{"formula": "Sn₂Ni₃Te₂", "sg": "R3̄m", "xc": "DFT (PBEsol)", "D(E) averaged from about 0.2 eV below to about 0.2 eV above EF [states/eV per atom]": 0.682, "G_Hill [GPa]": 35.55, "VRH-averaged elastic modulus E [GPa]": 92.88, "c11 [GPa]": 121.3, "c12 [GPa]": 60.71, "c13 [GPa]": 59.91}
{"formula": "TaTiCN", "sg": "P4/mmm", "xc": "DFT (PBEsol)", "D(E) averaged from about 0.2 eV below to about 0.2 eV above EF [states/eV per atom]": 0.337, "⟨vF⟩ [10⁵ m/s]": 8.061, "G_Hill [GPa]": 210.7, "VRH-averaged elastic modulus E [GPa]": 518.7, "c11 [GPa]": 576.4, "c12 [GPa]": 277.3}
{"formula": "AlCu₂Ru", "sg": "P3̄m1", "xc": "DFT (r2SCAN)", "D(E) averaged from about 0.2 eV below to about 0.2 eV above EF [states/eV per atom]": 0.783, "G_Hill [GPa]": 73.31, "VRH-averaged elastic modulus E [GPa]": 193.5, "c11 [GPa]": 288.3, "c12 [GPa]": 163.2, "c13 [GPa]": 93.28}
{"formula": "TaPd2", "sg": "Immm", "xc": "rev-vdW-DF2", "D(E) averaged from about 0.2 eV below to about 0.2 eV above EF [states/eV per atom]": 0.597, "⟨vF⟩ [10⁵ m/s]": 5.160}
{"formula": "rock-salt SnAs", "sg": "Fm-3m", "case": "at 1.5 GPa", "xc": "WC", "D(E) averaged from about 0.2 eV below to about 0.2 eV above EF [states/eV per atom]": 0.314, "⟨vF⟩ [10⁵ m/s]": 15.01}
{"formula": "Al₂CuAg", "sg": "Fm3̄m", "xc": "DFT (LDA)", "D(E) averaged from about 0.2 eV below to about 0.2 eV above EF [states/eV per atom]": 0.373, "⟨vF⟩ [10⁵ m/s]": 8.836}
{"formula": "θ-tantalum mononitride", "xc": "DFT (PBEsol)", "D(E) averaged from about 0.2 eV below to about 0.2 eV above EF [states/eV per atom]": 0.036}
{"formula": "SnAuCu", "sg": "I4/mmm", "xc": "WC", "D(E) averaged from about 0.2 eV below to about 0.2 eV above EF [states/eV per atom]": 0.298}